DFT results

DFT (r2SCAN) gives an O atom (bonded to 2 In and 1 Ga; 2.73 Å from the defect) at interstitial H (charge +1; as a hydroxyl; nearest metals In at 2.4 Å, Zn at 2.5 Å, Zn at 2.6 Å, In at 2.6 Å and Ga at 2.7 Å) in a-InGaZnO<sub>4</sub> (remark: such values missed their lab check; a learned potential made the glass) a nuclear quadrupole coupling constant C_Q of ¹⁷O of 3.26 MHz and an asymmetry parameter of the nuclear quadrupole interaction of 0.56.